Crystal & System & Theory & Remark & FS energy vs. lone neutral passivated center and HCl(g) [eV] \\
\hline
carbon dangling bond with three silicon back bonds near the interface between SiO$_2$ and the polar surfaces of 4H-SiC & 0.8 Å into the 4H-SiC from interface 2, the C face, (000-1), of 4H-SiC against SiO2, total charge 0, reaction: C-H + HCl → C-Cl + H2 & r2SCAN meta-GGA & one path at one site in one model; an end point may not be fully relaxed; the products have a lower arrangement; not checked against measurements & 4.94 \\